Simulation summary

| Crystal | Symmetry | System | Functional | Remark | Result |
|---|---|---|---|---|---|
| Al2Co8MoTa | P3m1 | - | r2SCAN meta-GGA | doubtful; without LO-TO splitting | highest Γ-point phonon frequency 383 cm^-1 |
| C2H8CoN2O4Te2 | P21/c | at 8 GPa | B3PW91 | - | highest spin magnetic moment among all atomic sites 2.675 μ_B |